Simulation summary

crystal; space group; system; functional; remark; bulk modulus [GPa]; experiment
tetragonal HfTaC₂; P4/mmm; -; PBEsol; -; 299; -
monoclinic Sn₂Bi₂Te₅; Cm; -; PET-MAD-S 1.6 (machine-learned potential); -; 29; -
cubic Cs₂NaAlCl₆; Fm3̄m; -; PET-MAD-S 1.6 (machine-learned potential); -; 23; -
trigonal In₂AlP₂As; P3̄m1; -; PET-MAD-S 1.6 (machine-learned potential); -; 82; -
rhombohedral NaSc₂FeO₆; R3̄; -; SevenNet-l3i5 (machine-learned potential); -; 66; -
3C-SiC; F-43m; -; vdW-DF-cx; -; 218; bulk modulus 220 GPa (β)
B2 NiGa; Pm-3m; -; PBE; -; 148; -
trigonal CdHgBe₂S₄; P3m1; -; r2SCAN; -; 70; -
trigonal NbAlC₂; P3m1; -; PET-OMat-S (machine-learned potential); doubtful; 195; -
monoclinic Li₄Zn₂SiGeO₈; Pm; -; MACE-MPA-0 (machine-learned potential); -; 87; -
monoclinic Fe₄PtNi₃; C2/m; -; PET-OMat-S (machine-learned potential); -; 172; -
hexagonal AgInPb₂; P6̄m2; -; MACE-MPA-0 (machine-learned potential); -; 35; -
orthorhombic ordered AlAs₀.₂Sb₀.₈; Imm2; -; SevenNet-0+D3(BJ) (machine-learned potential); -; 58; -
trigonal CoAg; P3̄m1; -; EAM (force field); -; 141; -
tetragonal K₂La₂Si₃O₁₀; I4/mmm; -; MACE-MPA-0 (machine-learned potential); -; 119; -
cubic titanium(III) phosphide; Fm3̄m; -; PET-MAD-S 1.6 (machine-learned potential); -; 126; -
orthorhombic Pt₄Co₂Ge₃; Amm2; -; PET-OMat-S (machine-learned potential); -; 177; -
CdCoO2; P-4m2; -; PBEsol; not the ground state; 126; -
trigonal ordered Cd₀.₅Zn₀.₅Se; P3m1; -; PBEsol; -; 57; -
orthorhombic Rh₃Cu; Pmmm; -; PET-OMat-S (machine-learned potential); -; 216; -
Mo3InS3; P63/m; -; r2SCAN; -; 41; -
Cr2NF2Cl; Pmmm; -; SevenNet-0 (machine-learned potential); -; 96; -
monoclinic GeBiInTe₄; P2; -; PET-OMAD-S (machine-learned potential); -; 26; -
cubic rubidium tribromoplumbate; Pm3̄m; external pressure of 2 GPa; LDA; -; 34; -